Calculated properties

Crystal & System & Theory & Remark & Total electron-impact ionization cross section at the peak [Å²] & Peak position of the electron-impact ionization cross section [eV] \\
\hline
gaseous WO2(OtBu)2 & name: bis(tert-butoxo)dioxotungsten & binary-encounter-Bethe (BEB) theory on Hartree-Fock orbitals with an ωB97M-V threshold & not checked against measurements & 28.3 & 86 \\